Calculated properties

formula; symmetry; system; functional; remark; result
BiCu3Te4; C2/m; -; r2SCAN+SOC; doubtful: it includes the strain energy of another functional's geometry; E_f 0.01 eV atom⁻¹
InRb2CsCl6; R3; -; B3PW91; -; atomic volume 37.7 Å3/atom
Ca4Sr2TeSe5; C2; +3.38% shear strain between [100] and [010]; DD-r2SCANH; -; calculated Eg^dir 4.019 eV
TaV4CN4; P3m1; -; DFT-PBEsol; -; "lowest zone-center optical phonon frequency (negative if imaginary) 116.3 cm⁻¹; phonon-limited in-plane resistivity ρab at 300 K 22.48 μΩ-cm; e-ph resistivity at 300 K (I ∥ c) 164.2 μΩ-cm; EPC constant λ 0.252; electron mean free path at 300 K 5.926 nm"
AlRhPd2; P4/mmm; -; DFT-PBEsol; -; calculated E_gap 0.00 eV
ZnSn2MgTe4; C2/m; -; DFT-PBEsol; without LO-TO splitting; highest Γ-point phonon frequency 198 cm⁻¹
Al5P3As2; R3m; -; DFT-PBEsol; without LO-TO splitting; highest Γ-point phonon frequency 453 cm⁻¹
NbSe; P-6m2; on the lattice of NbS; DFT-PBEsol; without LO-TO splitting; highest Γ-point phonon frequency 355 cm⁻¹
AgBa2; Amm2; -; DFT-r2SCAN; -; "mean density of states in a window of roughly ±0.2 eV centred on EF 0.869 states/eV per atom; average electron speed at the Fermi level 3.487 10⁵ m/s; directionally averaged bare plasma frequency 2.798 eV; mean ρ0 × λ over crystal directions 27.45 10⁻¹⁶ Ω m²"
TlCo3Mn2; Cmmm; on the lattice of Mn2Co3Al; AM05; -; "mean density of states in a window of roughly ±0.2 eV centred on EF 0.625 states/eV per atom; spin polarisation in the vicinity of the Fermi level 58.53 %; max. atomic spin moment ms 2.715 μB"
Li2CsN; P1; -; DFT-HSE06; -; calculated E_gap 1.43 eV
MgSrCs2I2Br4; I4/mmm; on the lattice of Cs2CaMgI2Br4; DFT-r2SCAN; without LO-TO splitting; highest Γ-point phonon frequency 252 cm⁻¹
CdPb3Se4; C2/m; -2.25% biaxial strain in the (010) plane, other dimensions held; DFT-HSE06; doubtful: the k-points may have missed a band edge, or a crossing of bands; calculated E_gap 1.16 eV
HSbS2; C2/m; +0.8% biaxial strain in the (010) plane; HSE06+D3(BJ); -; lowest zone-center optical phonon frequency (negative if imaginary) -48.38 cm⁻¹
ScAuO2; P63/mmc; -; DFT-r2SCAN; -; calculated Eg^dir 2.354 eV
AlRbF4; P4/mmm; -; DFT (LDA); -; lowest zone-center optical phonon frequency (negative if imaginary) 84.06 cm⁻¹